Calculated properties

Within PBE, Ni substituting for Co in SrCo2As2 (I4/mmm) (1 in 10) is found to have a D(E) averaged from about 0.4 eV below to about 0.4 eV above EF of 0.724 states/eV per atom, a spin polarization near EF of 9.72 %, a net spin magnetization integrated over the cell of 5.947 μB and a largest local spin magnetic moment μ_spin of 0.671 μB.
Within LDA, BAlAsSb (Cm, no. 8) is found to have a D(E) averaged from about 0.4 eV below to about 0.4 eV above EF of 0.065 states/eV per atom.
hcp Al (P63/mmc) was studied in WC, where its D(E) averaged from about 0.4 eV below to about 0.4 eV above EF equals 0.406 states/eV per atom.
NbMoW₂Te₈ (Pm, no. 6) was studied in PBE+D3(BJ), where its D(E) averaged from about 0.4 eV below to about 0.4 eV above EF equals 0.325 states/eV per atom and its excess enthalpy over a mechanical mixture of Pm NbW₃Te₈ and Pm NbMo₃Te₈ equals 0.503 meV per atom.